First-principles data

Q: What does r2SCAN+rVV10 give for a (111)-oriented CsNO$_2$ surface (space group P2$_1$/c)?
A: The specific surface energy is 0.3 J/m2.

Task: estimate the DFT code (PBEsol) result for Al2O3: α-Al2O3 with 1 Al and 1 H added, in charge state +2, structure 64d459.
Answer: energy change from the start -3.50 eV

Task: estimate the r²SCAN result for CuRh$_3$Te$_6$ (space group R-3).
Answer: net magnetization 0.0 Bohr magnetons per atom

Task: estimate the RPBE result for the (010) surface of NdMg2Ni (space group Cmcm).
Answer: H adsorption energy (RPBE) -0.50 eV

Q: What does an optimally tuned hybrid with spin-orbit coupling give for NaInSi2O6 (space group C2/c)?
A: The theoretical bandgap energy is 7.3 eV.

Q: What does r2SCAN+rVV10 give for W$_2$SCl$_2$ (space group Cmcm)?
A: The volume is 21 Å³/atom.

Q: What does PBEsol give for Ce4H(NH2)3N4 (space group Cm)?
A: The volume is 11 Å³/atom.

Q: What does our DFT code (r2SCAN) give for a GaAs–AlAs alloy (25% AlAs) with beryllium and tellurium doping levels of 10^18.35 and 10^17.4 cm⁻³, respectively, grown at 400 °C (anion share 1, hydrogen pressure 10^−1 bar) and post-annealed at 400 °C?
A: The base-10 logarithm of the hole concentration per cm³ is 18.20 and the thermodynamic supersaturation is -0.0735 eV.

Q: What does our DFT code (r2SCAN) give for SnS:Na ([Na] = 10^17.5 cm⁻³, growth temperature 700 °C, anion share 1)?
A: The base-10 logarithm of the hole concentration per cm³ is 20.41, the base-10 logarithm of the compensating charge per cubic centimeter is 15.05 and the thermodynamic supersaturation is -0.760 eV.

Q: What does our DFT code (PBE-D3) give for Be-ZIF (2-H, 4-H, 5-H)?
A: The ρ is 0.764 g cm⁻³ and the largest cavity diameter (LCD) is 11.1 angstrom.

Q: What does HSE06 give for Rb$_2$In$_2$HfO$_6$ (space group C2/m)?
A: The theoretical bandgap energy is 4.1 eV.

Task: estimate the r²SCAN result for Si: the Si(001) surface with 1 Br, 1 P and 1 Si added, structure 528bdc.
Answer: energy change from the start -0.36 eV

Task: estimate the PBE result for IrBe2B2 (space group I4/mmm).
Answer: volume 8 Å³/atom

Q: What does r²SCAN give for a (210)-oriented CsCl-type RuSi surface?
A: The specific surface energy is 2.0 J/m2.

Q: What does r2SCAN+rVV10 give for Pb$_2$CdO$_3$ (space group P-3)?
A: The ρ is 8.00 g cm⁻³ and the E$_{coh}$ is 3.83 eV atom⁻¹.

Q: What does VASP (PBEsol with hybrid band edges) give for CuBr:Li ([Li] = 10^19.25 cm⁻³, growth temperature 250 °C, anion share 0.6)?
A: The base-10 logarithm of the hole concentration per cm³ is 15.33, the acceptor binding energy is 0.238 eV, the base-10 logarithm of the compensating charge per cubic centimeter is 19.56 and the thermodynamic supersaturation is -0.286 eV.